r²SCAN+U predicts that the calcite-type manganous carbonate(10$\bar{1}$1) surface (outermost layer a half layer of MnO$_{2}$, subsurface CO) has a sphere-integrated magnetisation of the outermost manganese atoms of 4.11 Bohr magnetons.